With r2SCAN meta-GGA, we obtain for an In atom (bonded to 5 O at 2.07 to 2.25 Å) in amorphous In-Ga-Zn-O (In:Ga:Zn = 4:2:3) (pristine structure from quench run 4) (remark: such values missed their lab check, which had only other elements; a learned potential made the glass; the sign means little, as η is near 1) a QCC C_Q for In-115 of -103 MHz and an EFG tensor asymmetry of 0.97.

Calculations on one extra Mg atom in amorphous SiC:H containing 42% H (charge state +1, averaged over the lowest-energy site in each cell) with r2SCAN meta-GGA (remark: the glass is a bond-switching model; charge or spin leaves the guest in some cells) yield a M_tot of 1 μ_B.

With optB88-vdW//r2SCAN+rVV10, we obtain for the reaction Ru(cymene)(chd) → C16H21Ru* + H* (by C-H scission; Ru(cymene)(chd) = (1,3-cyclohexadiene)(p-cymene)ruthenium) at a full inhibitor layer of butanethiol (bound by BuSH → C4H9S* + ½ H2; 5.7 per nm²), less one molecule per cell, on clean Ru(0001) (supercell area of 1.57 nm²) (remark: not checked against measurements; an unconfirmed saddle) an apparent activation energy relative to the separated reactants of 0.43 eV, a reaction barrier from the adsorbed state of 1.51 eV and an E_TS(inhibited) − E_TS(uninhibited), each at its best site of 2.18 eV.

With ωB97M-V without VV10//ωB97X-D3(BJ), we obtain for gaseous Ru(CNMe) (name: (methyl isocyanide)ruthenium) a permanent dipole moment (PDM) of 0.77 D.

With r2SCAN + Boltzmann transport, we obtain for fcc Ir(111) with one surface Ir vacancy per cell (A = 102 Å² per surface cell) (remark: this method missed its lab check) a non-specularity 1 − p of electron scattering (0 if specular) of 0.691, a surface-scattering contribution to the resistivity–thickness product per surface, thick-film limit of 4.05 μΩ cm nm, a non-specular (diffuse) scattering cross section per defect of 19.0 Å² and a resistivity-thickness product increment from surface defects, per unit areal density (1 nm⁻²), referenced to the clean surface of 1.11 μΩ cm nm.

With RPBE, we obtain for a Zn substitutional on Ta (ZnTa) in θ-tantalum nitride (P-6m2) (remark: not checked against measurements) a defect relaxation volume of 0.1 Å^3, a solute local moment of 0.0 μ_B, a change in total magnetic moment due to the defect of 0.0 μ_B, a biaxial strain coefficient of the formation energy, (001) plane, tensile strain positive of -55 meV/% and a strain derivative of the defect formation energy under uniaxial tension along [100] of -19 meV/%.

Calculations on one Fe atom on free-standing monolayer h-BN with a single N vacancy (where it lands from above, in a periodic sheet of 71 atoms) with HSE06+rVV10 on r2SCAN+rVV10 geometries yield a HOMO energy referenced to vacuum at the atom-bearing face of -4.25 eV and a LUMO level, with the atom-side vacuum level as zero of -2.44 eV.

Calculations on the aqueous cleavage of the Si-O bond of SiF3-OSi(CH3)3 (a cluster model of a silylated oxide or low-k film) by acid hydrolysis with H3O⁺ (3 additional explicit water molecules, 1 M etchant, associative mechanism) with r2SCAN-D4/SMD//B3LYP-D4 (remark: this method missed its lab check; the vibrations don't confirm a saddle) yield a free energy of the Si–O bond-breaking transition state TS4 relative to the isolated reactants at 25 °C of 68.4 kJ mol⁻¹.

Calculations on In on S's site in free-standing monolayer 2H-MoS2 with r2SCAN+rVV10 (remark: a lower bound, as the guest's own compounds aren't counted; not checked against measurements) yield a Mo-rich formation energy for charge state q = 0, with indium supplied from solid In of 1.59 eV and a S-rich formation energy for charge state q = 0, with indium supplied from solid In of 2.98 eV.

Calculations on SiH₂I adsorbed on the NiSi (010) facet terminated by nickel and silicon (b axis shortest, c axis longest) with r2SCAN+rVV10//rev-vdW-DF2 (remark: the same calculation in rev-vdW-DF2 missed its lab check) yield a formation energy relative to SiH₄(g), HI(g) and H₂(g) of -2.03 eV.

Calculations on gas-phase cleavage of (SiF₃)₂O⁺ into SiF₃O and SiF₃ with charge retention on SiF₃ (parent molecule: hexafluorodisiloxane) with ωB97M-V//ωB97X-D3(BJ) (remark: not checked against measurements) yield a dissociation energy (T = 0 K) of 2.30 eV.

With ωB97M-V//ωB97X-D3(BJ), we obtain for gaseous Bi(SH)2 (name: bis(sulfanyl)bismuth) (remark: not checked against measurements) a vertical IE of 7.71 eV, an adiabatic IP of 7.35 eV, a vertical electron affinity of 1.69 eV, an EA (adiabatic) of 2.02 eV and an anion vertical detachment energy of 2.16 eV.

With r2SCAN meta-GGA, we obtain for a free-standing 1.84 nm thick (100) film of Al3Sc (Pm-3m) (9 atomic layers, both faces Al-terminated) (remark: not checked against measurements) an energy ΔE above the bulk crystal at T = 0 K with Al metal as the reservoir for atoms in excess of stoichiometry of 0.153 eV/atom and an excess energy per unit nominal surface area at 0 K with metallic aluminum as the reference for surplus atoms of 1.32 J m⁻².

Calculations on a substrate-free HfO₂ film 5 cation layers thick, cut parallel to the (111) plane of the monoclinic P21/c crystal (surface peroxide formed by adding 1 O to each face of the 49 Å² cell) with r2SCAN+rVV10 (remark: not checked against measurements; the k-mesh can miss a band edge) yield a depth of the bulk conduction band minimum below the mean vacuum level of the two faces of 3.03 eV.

With ωB97X-D3(BJ), we obtain for gaseous SiHBr2I (name: dibromoiodosilane) an internuclear separation R(Si–H) of 1.468 Å, a silicon–bromine distance (centre to ligand) of 2.192 Å, an internuclear separation R(Si–I) of 2.396 Å, a θ_Br-Si-Br of 109 deg, a bromine–silicon–hydrogen angle of 109 deg and a bromine–silicon–iodine angle of 110 deg.

With DFT (PBEsol), we obtain for a Co substitutional on Ga (CoGa) in rhombohedral ZnInGaO₄ (indium gallium zinc oxide) (R3m) (ordered supercell, q = 0, 2 unpaired spins) an on-site force constant of Co along the softest direction of 19.5 eV/Å², an intermediate principal on-site spring constant k_mid of cobalt of 19.5 eV/Å² and a Co self-force constant along the stiffest principal axis of 20.1 eV/Å².